formula, symmetry, system, functional, remark, result
tuite (TCP), -, "nitrogen atom occupying an oxygen lattice site, 18h position, fractional coordinates 0.16, 0.84, 0.57, optimal growth conditions for forming this defect", r²SCAN with HSE06 band edges, further charges may be stable, formation energy (EF = Eg/2) 1.12 eV
Sc₅HfN₄(1 0 0) surface, C2/m, "Sc₂N-terminated, with ScHfN₂ beneath", r²SCAN, -, work function φ 2.59 eV
CuMgVO₄, Cmcm, "fluorine atom occupying an oxygen lattice site, 8g site at (0.25, 0.02, 0.25), under growth conditions most favorable to the defect", r²SCAN with HSE06 band edges, further charges may be stable, formation energy (EF = Eg/2) 1.50 eV
LaInTeO6, P-31c, "(10-12) surface, ending in O over 2 O, from the bulk band edges", HSE, -, ionization potential (IP) 8.11 eV
Ti₂TeS₃, Pm, -, r²SCAN+rVV10, -, "single-layer thickness (outermost atoms, center to center) 3.26 Å; layer strain upon isolation from the bulk 0.0 %; bulk layer spacing d 6.22 Å; minimum interatomic separation between neighbouring layers 3.62 Å"
C2H4CdIN5, P21/c, -, r²SCAN+rVV10, -, bulk layer spacing d 6.66 Å; minimum interatomic separation between neighbouring layers 2.66 Å
silver tetrachloroaurate, C2/c, gold self-interstitial, r²SCAN+rVV10 with HSE06 band edges, further charges may be stable, number of unpaired electrons (q = +1) 0.00; number of unpaired electrons (q = 0) 1
CuFe₂InSe₄(0 0 1) surface, I4̄2m, "terminated by a half layer of Fe, with 2 Se beneath, from the bulk band edges", r²SCAN, -, ionization potential (IP) 5.44 eV
Ag₂MgInF₇ weberite, -, "neutral missing silver atom, Wyckoff 4c, x = 0.25, y = 0.25, z = 0.25, silver-rich", r²SCAN, -, ΔEf without atomic relaxation 1.43 eV; change in total magnetization 1 μ_B
aragonite-type praseodymium borate, -, praseodymium self-interstitial, r²SCAN with HSE06 band edges, -, unpaired electron count excluding 4f shells at charge +3 0.00; unpaired electron count excluding 4f shells at charge +2 1; unpaired electron count excluding 4f shells at charge +1 0.00; unpaired electron count excluding 4f shells at charge 0 1; unpaired electron count excluding 4f shells at charge -1 0.00; unpaired electron count excluding 4f shells at charge -2 1
Bi₂NiTiO₆(112̄0) surface, R3, "terminated by a half layer of O, with O beneath, from the bulk band edges", r²SCAN+U, -, ionization potential (IP) 5.87 eV
Sc₂Au₂Sn, P4/mbm, "neutral missing tin atom, in the tin-rich limit", r²SCAN, "Another defect let the crystal relax to a form that is 11 meV per atom lower, so the crystal is unstable at 0 K, and these numbers are for the undistorted form", ΔEf without atomic relaxation 2.22 eV; change in total magnetization 0.0 μ_B